With HSE06 hybrid DFT, we obtain for WO3 [P63cm] an ε_∞ of 4.38, an index of refraction (n) of 2.09, a Δn of 0.048, a sub-bandgap reflectance of 0.125 and an electronic polarizability of 7.64 Å³ per formula unit. When WO3 (P21/c) is measured, the electronic permittivity is 5 (300 K), the refractive index is 2.5 (single crystal, 298 K, mean of principal indices, modified Chaulnes method) and the size of the birefringence is 0.42 (single crystal, 298 K, maximum birefringence, modified Chaulnes method).